Computed values

When MgSiO5Te (space group C2/c) is calculated with r2SCAN+rVV10, the density is 4.27 g/cm³, the energy above competing phases is 22 meV/atom and the cohesive energy is 5.28 eV/atom.
When Na4SrLa3V6W2O24 (space group C2) is calculated with DFT (r2SCAN), the volume is 11 Å³ per atom.
We ran r2SCAN+U on V3Nb2Cr3Li4O16 (space group Cm) and found that its density is 4.50 g/cm³ and its energy above competing phases is 6 meV/atom.
When Al4Co5 (space group I4/mmm) (double counting: fixed, bands: pbesol, kelvin: 300) is calculated with PBEsol+DMFT at 300 K with a fixed double counting, paramagnetic, the paramagnet's gap by DMFT is 0.0 eV, the mass enhancement by DMFT is 2.57, the electronic heat capacity coefficient γ by DMFT, per formula unit is 64.2 mJ/(mol K²), the paramagnet's largest lasting local moment along one axis by DMFT is 0.58 μB and the largest instantaneous local moment along one axis by DMFT is 1.50 μB.